Computed values

Task: estimate the r²SCAN+rVV10 result for PtC [P-1].
Answer: theoretical electronic band gap 0.00 eV

Q: What does DFT-PBEsol give for a (01-15)-oriented LiCoNi4Ga2 surface [R-3m]?
A: The surface formation energy is 1.80 J/m2.

Task: estimate the DFT-r2SCAN result for Bi2Tc2O7 [Ima2].
Answer: maximum on-site magnetic moment 1.62 μ_B, saturation magnetization 0.00 T and energetic preference for ferromagnetism over the lowest-lying alternative ordering -128 meV per magnetic atom

Task: estimate the PBEsol+DMFT at 600 K with a fixed double counting result for NiPd2Zn [I4/mmm] (double counting: fixed, kelvin: 600).
Answer: DMFT magnetic-ion character of the band-edge states (lesser of the two edge values, 0 if there is no gap or a broad band defines it) 0.00 %

Q: What does DFT-r2SCAN give for ZnZrN2 [P6_3mc]?
A: The mean atomic volume is 12.3 Å^3/atom.

Task: estimate the AMSET (on r²SCAN's bands) result for Ca2PbTe3 [Immm] (light: 638, lifetime: 1, gap: HSE06, bands: semilocal).
Answer: electron mobility μ_n in the solar cell 52.3 cm² V⁻¹ s⁻¹ and hole mobility (μ_h) of the cell's absorber 60.6 cm² V⁻¹ s⁻¹

Task: estimate the DFT-r2SCAN result for a (010)-oriented Fe2GeO5 surface [Pmc2_1].
Answer: IP 6.67 eV

Q: What does DFT-r2SCAN give for Zr3O [Cmmm]?
A: The modulus of rigidity (G) is 80 GPa and the tensile modulus is 201 GPa.

Q: What does r²SCAN+rVV10 give for Zn2Nb2Te5 [P63/mmc]?
A: The ΔE_f is -0.31 eV per atom.

Q: What does r²SCAN+U give for Cu7GaCr6O14 [R-3]?
A: The ΔE_f is -1.74 eV per atom.

Task: estimate the HSE06, intrinsic part, bands filled at 300 K result for CoNiSi4 [P4/mmm].
Answer: spin Hall conductivity σ_SH from the HSE06 hybrid functional 72 ħ/e S/cm and σ_SH (HSE06, spin ∥ spin current) 19 ħ/e S/cm

Task: estimate the DFT-r2SCAN result for SrInRhO4 [Pmc2_1].
Answer: ΔE_f -1.91 eV per atom

Q: What does DFT-r2SCAN give for BaTi18N18 [P4/mmm]?
A: The total magnetic moment per atom is 0.00 Bohr magnetons per atom.

Task: estimate the DFT-PBEsol result for Co2PdS4 [Imma].
Answer: ΔE_f -0.47 eV per atom

Task: estimate the r²SCAN+rVV10 result for Zn2Sc2S5 [Cm].
Answer: decomposition energy (negative if stable) 16 meV per atom

Q: What does DFT-r2SCAN give for La2Mg3Ge3 [C2/m]?
A: The mass density is 4.88 g/cm³, the decomposition energy (negative if stable) is 6 meV per atom, the cohesive energy of the solid is 3.78 eV per atom and the DOS at the Fermi level is 0.11 per eV per atom.